Simulation summary

With DFT-HSE06, we obtain for Mo2W4VTa [#115] a N(E) within ~0.4 eV of EF of 0.361 states/eV per atom.

Calculations on a Mo-for-vanadium substitution in A15 SnV3 (dopant: Mo, 8.33%) with DFT-HSE06 yield a N(E) within ~0.4 eV of EF of 0.748 states/eV per atom.

With DFT (LDA), we obtain for an As-for-Pt substitution in In3Pt2 [#164] (1/12 substitution) a N(E) within ~0.4 eV of EF of 0.295 states/eV per atom.

Calculations on In3S4 [Cmmm] with DFT-HSE06 yield a N(E) within ~0.4 eV of EF of 0.118 states/eV per atom.